Computed values

- Sn₂Ir₂Ca [No. 129], (110) surface, 8.7 Å thick layer: DFT-LDA work function φ 4.4 eV
- uranium trisilicide (USi₃) [No. 221]: LDA+SOC D(E) averaged from about 0.4 eV below to about 0.4 eV above E_F 0.851 states/eV per atom
- Sb₄O₅Cl₂ [No. 14], Se atom occupying a Cl lattice site, 1 of 8 replaced: DFT (PBEsol) M_tot per cell 1 Bohr magnetons, largest on-site spin moment 0.354 Bohr magnetons
- GaAgLa₆ [No. 12], Zn atom occupying an Ag lattice site, 1 of 4 replaced: rev-vdW-DF2 (remark: doubtful: it includes the strain energy of another functional's geometry) energy of substitution -0.1 eV
- Zn₆Pt₄La [No. 187], neutral Pt vacancy defect (10-fold site), 33-atom cell, chemical potentials of the pure elements: optB88-vdW (remark: doubtful: it includes the strain energy of another functional's geometry) formation enthalpy 1.9 eV
- Pt₄Mo [No. 87]: DFT (PBEsol) C33 433.0 GPa, C44 162.3 GPa, ν_VRH 0.313, polycrystalline longitudinal sound velocity 4.903 km/s, polycrystalline transverse sound velocity 2.558 km/s, Debye temperature from elastic wave velocities 345.9 K
- niobium (Nb), substitutional Ba, doped with 12.5% barium: PBEsol+DMFT largest screened d-shell local moment in the paramagnetic phase 0.196 Bohr magnetons, largest instantaneous d-electron local moment 1.782 Bohr magnetons
- GaAgSr₂ [No. 38], (010) surface, 6.8 Å thick layer: DFT (PBEsol) γ_surf 0.6 J m-2
- Rh₄FeMg₂Ge [No. 123], neutral Ge antisite on the Fe site, 32-atom cell, chemical potentials of the pure elements: r2SCAN meta-GGA formation enthalpy -1.0 eV
- AlMn₂Si [No. 139], (100) surface, 5.6 Å thick layer: AM05 (remark: doubtful: it includes the strain energy of another functional's geometry) γ_surf 2.2 J m-2
- chalcopyrite zinc silicon nitride, Li atom occupying a Zn lattice site, 1 of 8 replaced: r2SCAN+D3(BJ)-ATM M_tot per cell 1 Bohr magnetons, largest on-site spin moment 0.127 Bohr magnetons
- MgHf4S8 [C2/m]: vdW-DF3-opt2 D(E) averaged from about 0.4 eV below to about 0.4 eV above E_F 0.351 states/eV per atom
- CaSb [No. 160], (112̄0) surface, 7.2 Å thick layer: HISS calculated E_g 0.5 eV
- ordered MgS₀.₅Se₀.₅ [No. 122], (110) surface, 10.2 Å thick layer: rSCAN IP 6.5 eV
- W₃Ta₂S₁₀ [No. 8], two-dimensional crystal, 1-layer: r2SCAN-L (remark: doubtful: it includes the strain energy of another functional's geometry) enthalpy of formation -1.0 eV/atom
- Bi₂SmO₄Cl [No. 123], Ge atom occupying a Bi lattice site, 1 of 8 replaced: DFT (PBEsol) cell parameter a 3.846 angstrom, c-axis length 8.863 angstrom, ⟨d_NN⟩ (dopant site, 4-fold coordination) 1.991 angstrom, change in average atomic volume -1.863 %
- NiBaSb [No. 198], (001) surface, 10.2 Å thick layer: r2SCAN meta-GGA γ_surf 0.6 J m-2
- NiRu₄Zr₅ [No. 123], (110) surface, 4.5 Å thick layer: r2SCAN+rVV10 work function φ 4.0 eV
- VHf₂Te₆ [No. 12]: MACE-MPA-0 (machine-learned potential) (remark: doubtful: it includes the strain energy of another functional's geometry) enthalpy of formation -0.7 eV/atom
- MgAg2Zn [Fm-3m], Pb substituting for Mg, 1 in 8: r2SCAN meta-GGA energy of substitution 1.4 eV
- PtLi₈O₆ [No. 148]: DD-r2SCANH calculated max. energy gap near E_F 5.425 eV, calculated occupied-unoccupied gap 5.425 eV
- Al₅Cu₇Zr [No. 8], neutral Cu vacancy defect (site 2 of 3), 26-atom cell, chemical potentials of the pure elements: optB88-vdW (remark: doubtful: it includes the strain energy of another functional's geometry) formation enthalpy 1.2 eV
- ordered GaSe₀.₅S₀.₅ [No. 160], two-dimensional crystal, N = 3 layers: rev-vdW-DF2 (remark: doubtful) electron affinity 4.1 eV
- Pb₇S₂Se₂Te₃ [No. 2], (110) surface, 8.5 Å thick layer: r2SCAN meta-GGA calculated E_g (direct) 1.218 eV
- Os₆WNb [No. 164]: DFT-LDA D(E) averaged from about 0.4 eV below to about 0.4 eV above E_F 0.908 states/eV per atom
- Bi₂Ag₂O₂SSe [No. 99], Te atom occupying a Se lattice site, 1 of 4 replaced: PET-OMat-S (machine-learned potential) (remark: doubtful: it includes the strain energy of another functional's geometry) energy of substitution 0.3 eV
- Zn₃Be₂SSe₄ [No. 44]: HSEsol calculated E_g 3.2 eV
- CuBaPS₄ [No. 82]: SCAN+rVV10 conduction-band effective mass 1.66 m₀
- Sn₂Pb₂SSe₃ [No. 12]: r2SCAN meta-GGA (remark: doubtful: the gap is so narrow that the bands may be crossed or inverted) calculated E_g 0.1 eV
- Zr4CoAg [P4/mmm]: HSE06 hybrid DFT calculated E_g 0.0 eV
- Sn3Ge6Si [Cm], Sb substituting for Sn (site 1 of 3), 1 in 9: DFT-LDA D(E) averaged from about 0.4 eV below to about 0.4 eV above E_F 0.182 states/eV per atom
- Si₆C₅Ge [No. 21], neutral Si antisite on the Ge site, periodic cell with 48 atoms: r2SCAN meta-GGA calculated max. energy gap near E_F 0.475 eV, calculated occupied-unoccupied gap 0.475 eV